Calculated properties

Crystal; System; Functional; Remark; Result
OH-terminated amorphous SiO2 (4.1 OH nm⁻²); "surface O atom (bonded to Si, and to Al of the adsorbate; 0.4 Å below the adsorbate-free surface's top heavy atom; one of 3 alike) beside the adsorbed product of the step O-H* + (O)2AlCl* → (O)3Al* + HCl (earlier: AlCl3 monomer binds at O-H and loses Cl as HCl, then the grafted group loses Cl as HCl to another O-H), 0.69 nm⁻² coverage"; r2SCAN ΔSCF on r2SCAN+rVV10 geometries; "its lab check passed, but had no case like this; one small patch, and a learned potential made the glass; the surface is metastable, as it has a lower form; the product may have lower forms"; "core-level O 1s binding energy (from the vacuum level of the adsorbate-free surface, calibrated to one measured line) 537.43 eV; core-level O 1s binding-energy shift (relative to the substrate's own line) -0.77 eV; initial-state part of the O 1s shift (relative to the substrate's own line) -0.82 eV; final-state (screening) part of the O 1s shift (relative to the substrate's own line) 0.05 eV"
hydroxylated monoclinic HfO2(-111) surface (2.3 terminal OH/nm², 2.3 bridging OH/nm²); "O atom (bonded to C, and to Hf of the surface; O-C 1.28 Å, O-surface Hf 2.22 Å) of intact adsorbed W(CO)6, 0.76 nm⁻² coverage"; PBEsol ΔSCF on r2SCAN+rVV10 geometries; "its lab check passed, but had no case like this; a bond of the surface opens"; "core-level O 1s binding energy (from the vacuum level of the adsorbate-free surface, calibrated to one measured line) 536.57 eV; core-level O 1s binding-energy shift (relative to the substrate's own line) 1.23 eV"
β-Si3N4(0001) with 6.0 NH2 and 6.0 NH per nm²; "O atom (bonded to C and Hf; accepting an H bond from N; one of 4 alike) of intact adsorbed Hf(OMe)4, coverage 0.67 per nm²"; PBEsol ΔSCF on r2SCAN+rVV10 geometries; its lab check passed, but had no case like this; core-level O 1s binding energy (from the vacuum level of the adsorbate-free surface, calibrated to one measured line) 535.36 eV
hydroxylated α-Al2O3(0001) surface with 15.3 bridging OH groups per nm²; "surface O atom (bonded to H and Al, and to B of the adsorbate; donating 2 H bonds to O; 0.5 Å above the adsorbate-free surface's top heavy atom) beside intact adsorbed BCl3, 0.73 nm⁻² coverage"; PBEsol ΔSCF on r2SCAN+rVV10 geometries; "its lab check passed, but had no case like this; a bond of the surface opens"; "core-level O 1s binding energy (from the vacuum level of the adsorbate-free surface, calibrated to one measured line) 536.95 eV; core-level O 1s binding-energy shift (relative to the substrate's own line) 2.61 eV"
Si(110) slab with every first-layer Si singly terminated by H; "O atom (in C2H5O2; bonded to C, and to Si of the surface) of reacted acetic acid (turned into C2H5O2 (with H from the slab, on Si)), 0.80 nm⁻² coverage"; HSE06 ΔSCF on r2SCAN+rVV10 geometries; other products may be lower; core-level O 1s binding energy (from the vacuum level of the adsorbate-free surface, calibrated to one measured line) 536.24 eV
clean NiAl(110) surface; "O atom (in C3NiO3; bonded to C; O-C 1.14 Å) of reacted Ni(CO)4 (split into C3NiO3 (on Al and Ni) and CO (on Ni)), 1.08 nm⁻² coverage"; PBEsol ΔSCF on r2SCAN+rVV10 geometries; "its lab check passed, but had no case like this; other products may be lower; a charge-transfer final state, so the main line may lie higher"; core-level O 1s binding energy (from the Fermi level, calibrated to one measured line) 532.89 eV
Mo(110), with half a layer of O in threefold hollows (2×1); O atom (bonded to N, and to Mo of the surface) of intact adsorbed NO, coverage 0.89 per nm²; r2SCAN ΔSCF on r2SCAN+rVV10 geometries; a bond of the surface opens; core-level O 1s binding energy (from the Fermi level, calibrated to one measured line) 530.93 eV
(2×2)-O_hcp/Ru(0001) at θ_O = 0.25; O atom (bonded to C, and to Ru of the surface) of intact adsorbed CO2, 0.99 nm⁻² coverage; RPBE ΔSCF on r2SCAN+rVV10 geometries; -; core-level O 1s binding energy (from the Fermi level, calibrated to one measured line) 534.15 eV